Computed values

According to r2SCAN+rVV10, La in place of Hf paired with a vacancy of O at the 180° domain wall on (010) in polar orthorhombic (Pca21) HfO2 (with the tetragonal pattern reversed and the polar layers in register, which is locally Pbca, charge +1, defect at (0, 0, 0) and (0.25, -0.25, 0.25) of the non-polar parent's cell, 3-fold O site, one defect per 53 Å² of wall) has a shortest bond of La (at its best place at the wall) of 2.20 Å, a Bader charge of La (at its best place at the wall) of 2.11 e, a shortest bond of La (in its preferred domain) of 2.19 Å and a Bader charge of La (in its preferred domain) of 2.11 e.